DFT results

Task: estimate the rSCAN result for MgZnIn<sub>4</sub>O<sub>8</sub> [F-43m] (remark: doubtful: it includes the strain energy of another functional's geometry).
Answer: ΔE<sub>f</sub> -1.95 eV atom⁻¹

Q: What does GGA-PBE give for K<sub>4</sub>Na<sub>2</sub>Al<sub>2</sub>AsP<sub>3</sub> [Cm]?
A: The polycrystalline shear modulus in the Voigt-Reuss-Hill approximation is 15.89 GPa, the Young's modulus (Voigt–Reuss–Hill average) is 38.92 GPa, the largest normal-mode wavenumber at the simulation cell's Brillouin-zone center is 365.1 cm^-1, the energy relative to the composition-weighted average of K<sub>2</sub>NaAlAs<sub>2</sub> and K<sub>2</sub>NaAlP<sub>2</sub> in their Ibam forms is 1.148 meV per atom, the Voigt-Reuss-Hill Poisson ratio ν<sub>VRH</sub> is 0.225 and the longitudinal sound speed in the polycrystalline material is 4.480 km/s.

Task: estimate the GGA-PBE result for ZrTiN<sub>2</sub> (100) [C2/m] (20.0 Å film).
Answer: avg. NN distance r<sub>NN</sub> 2.148 Å, geometric slab thickness excluding atomic radii 17.91 Å and shortest interatomic distance d<sub>min</sub> 1.984 Å

Task: estimate the PBE+D3(BJ) result for α-cristobalite silicon dioxide (100) [P4<sub>3</sub>2<sub>1</sub>2] (5.0 Å film) (remark: doubtful: it includes the strain energy of another functional's geometry).
Answer: surface energy γ 0.77 J/m^2
In the lab, SiO2 (amorphous) shows a mean surface energy of 0.26 J/m² (siloxane (Si-O-Si) surface).